With rVV10, we obtain for orthorhombic SiSe2 in Ibam, orthorhombic (remark: doubtful: it relaxed to a cell whose proportions differ from the given one's by over 8%) a lowest optical phonon at the zone centre (negative if imaginary) of 54.52 cm⁻¹.
Calculations on orthorhombic Hf2ZrGa3 in Cmmm, orthorhombic with DFT (PBEsol) yield a lowest optical phonon at the zone centre (negative if imaginary) of 111.1 cm⁻¹.
Calculations on orthorhombic TaP in Cmcm, orthorhombic with PET-MAD-S 1.6 (machine-learned potential) yield a lowest optical phonon at the zone centre (negative if imaginary) of 84.61 cm⁻¹.
Calculations on Cs2Li3At5 in C2/m (+3.6% biaxial strain in the (100) plane) with PET-MAD-S 1.6 (machine-learned potential) yield a lowest optical phonon at the zone centre (negative if imaginary) of 14.68 cm⁻¹.
Calculations on monoclinic Ba2PbGeO6 in P21, monoclinic with MACE-MPA-0 (machine-learned potential) yield a lowest optical phonon at the zone centre (negative if imaginary) of 35.76 cm⁻¹.
With HSE06 hybrid DFT, we obtain for orthorhombic TaVGa2 in Amm2, orthorhombic (+1.6% equibiaxial strain in (001), other strain components zero) a lowest optical phonon at the zone centre (negative if imaginary) of 40.95 cm⁻¹.
Calculations on Sn4Se3Te in R-3m with DFT (PBEsol) yield a lowest optical phonon at the zone centre (negative if imaginary) of 32.32 cm⁻¹.
With DFT-LDA, we obtain for tetragonal Sc3Zr in P4/mmm, tetragonal a lowest optical phonon at the zone centre (negative if imaginary) of 104.2 cm⁻¹.
Calculations on rhombohedral MgAl2TiO6 in R3, rhombohedral (-3.6% uniaxial deformation along [0001], cell otherwise fixed) with rigid-ion Morse (force field) yield a lowest optical phonon at the zone centre (negative if imaginary) of 252.5 cm⁻¹.
With DFT (PBEsol), we obtain for WNi2 in Immm a lowest optical phonon at the zone centre (negative if imaginary) of 144.0 cm⁻¹.
Calculations on tetragonal ScAl2N3 in I-4m2, tetragonal (uniaxial strain ε = -0.75% along [100]) with DFT (PBEsol) yield a lowest optical phonon at the zone centre (negative if imaginary) of 203.0 cm⁻¹, a mean lattice thermal conductivity at 300 K of 90.69 W/(m K), a lattice thermal conductivity across the c axis at 300 K of 112.7 W/(m K) and a mean lattice thermal conductivity at 300 K with a single isotope of each element of 90.76 W/(m K).
With DFT (PBEsol), we obtain for cubic CoPt3 in Pm-3m, cubic (+3% equibiaxial strain in (001), other strain components zero) a lowest optical phonon at the zone centre (negative if imaginary) of 96.39 cm⁻¹.